[RPBE//rev-vdW-DF2] Ta(N(CH3)2)4 adsorbed on Al-terminated Al3Ta(110) (remark: the same calculation in rev-vdW-DF2 missed its lab check): ΔE_form (ref. Ta(s), CH4(g), NH3(g), H2(g)) = 9.58 eV